First-principles data

elementary step SiCl2CH3* + * → SiClCH3* + Cl* on TaSi2(10-12) with Si termination / harmonic transition-state theory on RPBE//rev-vdW-DF2 / log10(k1/s⁻¹), forward step, T = 200 °C: 8.9 / log10(k1/s⁻¹), forward step, T = 300 °C: 9.5 / log10(k1/s⁻¹), forward step, T = 400 °C: 9.9 / common logarithm of the rate constant of the back reaction in s⁻¹ per site, at 300 °C and unit coverages: 7.6
Ti2CN in I41/amd, Co diffusion via vacancies, alloy with ordered site occupancy, diffusing atom at a Ti lattice site, forming a pair with a missing Ti atom / HSE06 on r²SCAN geometries (remark: not checked against measurements; a hybrid on so coarse a k-mesh is unreliable in a metal; activation energies built on it missed their lab check) / 3D migration barrier: 3.51 eV
methylated amorphous SiO2 (a model of SiOCH), with 2.8 Si-CH3 and 1.4 OH per nm², reaction Ru(tmm)(CO)3 → Ru(tmm)(CO)2* + CO (Ru(tmm)(CO)3 = tricarbonyl(trimethylenemethane)ruthenium) at a full inhibitor layer of butyltrihydroxysilane (bound by Si(nBu)(OH)3 → SiC4H11O3* + H*; 2.8 per nm²), less one molecule per cell,, 1.45 nm² cell / ωB97M-V//r²SCAN+rVV10 (remark: not checked against measurements; one patch of a glass that a learned potential made; the slab may have a lower form) / ΔEr for forming the adsorbed products from the non-interacting reactants: 0.76 eV / reaction energy from the separated reactants to the separated products: 1.00 eV
Al8Mo3 in C2/m, randomly distributed Al_Mo substitutional defects, 22% of Mo sites, equivalent to 6.1 per 100 total lattice sites / DFT-PBEsol / shortest Mo–Mo distance: 3.24 Å / smallest separation between any molybdenum atom and its nearest aluminum neighbour: 2.54 Å / shortest Al–Al distance: 2.56 Å
gaseous GeH3Cl, name: chlorogermane / ωB97M-V//ωB97X-D3(BJ) / Ge 4p character of the excess-electron orbital in the relaxed anion: 47 % / Cl 3p character of the excess-electron orbital in the relaxed anion: 22 % / Ge 4s character of the excess-electron orbital in the relaxed anion: 16 % / H 1s character of the excess-electron orbital in the relaxed anion: 12 % / RMS orbital radius of the additional electron in the relaxed negative ion: 2.1 Å
C substituting for S in free-standing monolayer 1T-ZrS2 / rev-vdW-DF2 (remark: one charge is never the lowest in HSE06 (negative U); such values missed their lab check) / (+2/+1) charge transition level above the VBM: 0.38 eV / (+2/+1) charge transition level below the CBM: 0.76 eV / defect level ε(+2/+1) with respect to the vacuum level: -6.22 eV / (-1/-2) charge transition level above the VBM: 0.51 eV / (-1/-2) charge transition level below the CBM: 0.63 eV / defect level ε(-1/-2) with respect to the vacuum level: -6.08 eV
amorphous InGaZnO4, O atom (neighbours Ga at 1.86 Å (which has 3 O), Ga at 1.86 Å (4 O), In at 2.33 Å (5 O), Zn at 2.45 Å (5 O); 2.56 Å from the defect) at an O vacancy (charge +1; the missing O was bonded to 2 In and 1 Ga; nearest metals In at 1.7 Å, Ga at 1.9 Å, In at 2.3 Å, Ga at 3.7 Å and Ga at 3.7 Å) / LAK on r²SCAN geometries (remark: not checked against measurements; a learned potential made the glass; this form is never the stable one in HSE06) / ¹⁷O Fermi contact term: -56.5 MHz / ¹⁷O hyperfine tensor eigenvalue closest to zero: -47.4 MHz / oxygen-17 principal hyperfine parameter A of intermediate magnitude: -47.6 MHz / ¹⁷O HFC tensor principal value of greatest magnitude: -74.6 MHz
amorphous In-Ga-Zn oxide (In:Ga:Zn = 4:2:3), O atom (neighbours Zn at 1.95 Å (which has 4 O), Ga at 1.99 Å (5 O), In at 2.10 Å (5 O)), defect-free, quenched sample 2, 1 eV broadening, energy scale calibrated to ZnO's measured peak / r²SCAN with half a core hole (remark: not checked against measurements; a learned potential made the glass) / O K-edge absorption cross section at the 1st of 4 peaks: 1.15 Mb / O K-edge XAS peak cross-section (peak 2 of 4): 0.85 Mb / σ_peak (O K-edge XAS, peak 3 of 4): 0.49 Mb / σ_peak (O K-edge, peak 4 of 4): 0.43 Mb
gaseous Cu(PMe3), name: (trimethylphosphine)copper / CCSD(T)//ωB97X-D3(BJ) (remark: not checked against measurements) / vertical ionization potential: 5.21 eV / first adiabatic ionization energy: 5.12 eV / adiabatic electron affinity for forming the anion as weakly bound fragments: 0.61 eV / anion vertical detachment energy (anion consists of loosely bound fragments): 1.46 eV
monoclinic HfO2 in P21/c, Te on O's site, in its lowest form at each charge / DD-r²SCAN (remark: not checked against measurements) / (+2/0) charge transition level above the VBM: 3.28 eV / d(ET − EV)/dp, +2/0 level: -4 meV/GPa / pressure coefficient of the depth of the (+2/0) charge transition level below the conduction band edge: 12 meV/GPa
Al7BN8 in Cm, In at the B position, ordered structure, atoms exchanged with the bulk elements / DFT-HSE06 (remark: not checked against measurements) / formation energy with the Fermi level at midgap: 0.55 eV / most stable charge state with the Fermi level at midgap: 0.00 e / formation energy in the 0 charge state with the Fermi level at the valence band maximum: 0.55 eV / formation energy in the -2 charge state with the Fermi level at the valence band maximum: 9.95 eV
Cu at the Σ7 (321)[-111] symmetric tilt grain boundary in fcc Al, one solute atom per 1.19 nm² / DFT-PBEsol (remark: only its sign in r2SCAN was checked against measurements) / Rice-Wang strengthening energy per solute atom (positive = strengthening, negative = embrittling), solute left at its as-cleaved site: 0.33 eV
wurtzite AlN with 8.33% Sc on the cation sublattice, (0001) film, +1% biaxial strain, one Al44Sc4N48 SQS / DFT-PBEsol (remark: the same calculation in r2SCAN+rVV10 missed its lab check) / electromechanical coupling coefficient k_t²: 13.9 %
fluorinated α-Al2O3(0001) with 15.3×10¹⁴ F/cm², ligand transfer F* + AlCl(CH3)2 → Cl* + AlF(CH3)2, which hands Cl to a top Al atom (originally bonded to 3 O and 3 F), 1.37 nm² surface cell / r²SCAN+rVV10 (remark: a surface atom is also pulled from its site; the product has a lower form) / ΔE_ZPE for the reaction, from isolated reactants to isolated products: -0.03 eV
gas-phase reaction HfMeCl3 → HfCl3 + Me / a collision-limit estimate on CCSD(T)//PBE0-D3(BJ) (remark: not checked against measurements) / upper-bound log10 k(p→∞) at 200 °C, with k in s⁻¹: -17.6 / upper-bound log10 k(p→∞) at 300 °C, with k in s⁻¹: -11.5 / upper-bound log10 k(p→∞) at 400 °C, with k in s⁻¹: -7.2
bare TiN (100) substrate, surface Ti atom (bonded to 5 N, and to O of the adsorbate; 0.2 Å above the adsorbate-free surface's top heavy atom) beside intact adsorbed acetone, surface coverage 0.86 nm⁻² / r²SCAN ΔSCF on r²SCAN+rVV10 geometries (remark: its lab check passed, but had no case like this) / Ti 2p3/2 binding energy shift relative to the substrate peak: 0.79 eV / initial-state component of the Ti 2p3/2 binding energy shift with respect to the substrate line: 0.62 eV / Ti 2p3/2 core-level shift from the substrate line (final-state part only): 0.17 eV
the gas-phase dissociative ionization e⁻ + TiCpH → TiH⁺ + Cp + 2 e⁻ / ωB97M-V//ωB97X-D3(BJ) (remark: not checked against measurements; unsure, as CCSD(T) disagrees) / thermochemical threshold Eth(0 K): 10.87 eV
a single Mo adatom on two layers of pseudomorphic Ir on Rh(111) / r²SCAN+rVV10 (remark: not checked against measurements; the program warned about an electronic state; the slab's magnetism may be an artefact; the added element's arrangement is assumed) / lowest hopping diffusion barrier: 0.554 eV
gas-phase dissociation MoCl2(OEt) → MoCl2 + OEt / CCSD(T)//ωB97X-D3(BJ) (remark: not checked against measurements; a structure keeps a stray imaginary mode) / energy required to break the bond at T = 0 K: 3.98 eV
monoclinic ZrO2 in P21/c, F on O's site, charge 0, spin 1/2, on the O site with 3 Zr at a mean 2.09 Å, about C1 symmetry, nucleus: Zr with 7 O at 2.03 to 2.29 Å, 3.95 Å from the atom with the most spin / PBEsol on HSE06 geometries / atomic spin population (Voronoi partitioning): 0.035 electrons
β-silicon nitride, P–P defect pair (P_Si–P_Si), charge -1, spin 1/2, about C1 symmetry, nucleus: Si with 4 N at 1.72 to 1.74 Å, 2.59 Å from the atom with the most spin / r²SCAN on HSE06 geometries (remark: this charge is never the stable one; the isotropic part lacks core polarization) / A_iso(²⁹Si): -10.4 MHz / ²⁹Si anisotropic hyperfine parameter b (with A∥ = a + 2b): -2.19 MHz
clean (001) surface of C54-type TiSi2, tetrakis(dimethylamido)hafnium adsorbed on a full inhibitor layer of aniline (bound by aniline → C6H6N* + H*; 4.5 per nm²), 1.57 nm² supercell / r²SCAN+rVV10 (remark: not checked against measurements; the slab has a lower form) / adsorption energy of the intact molecule, negative when bound: -0.65 eV
short-circuited Rh(001)/wurtzite AlN(0001)/Rh(001) capacitor, single-domain film of 8 cation layers, sharp interfaces, fcc Rh electrodes strained to the film lattice, layer 1 at the interface P points away from / r²SCAN+rVV10 (remark: not checked against measurements) / Fermi-level density of states of cation layer 7: 0.0080 per eV per cation / Fermi-level density of states of cation layer 8: 0.014 per eV per cation
scission of SiClF3* into SiClF2* and F* on Si-terminated MnP-type RhSi(011) (cell axes ordered b < a < c) / harmonic transition-state theory on RPBE//rev-vdW-DF2 / common logarithm of the rate constant of the back reaction in s⁻¹ per site, at 300 °C and unit coverages: -3.6 / log10 of the probability of reaction per surface impingement from the gas at 300 °C: -14.5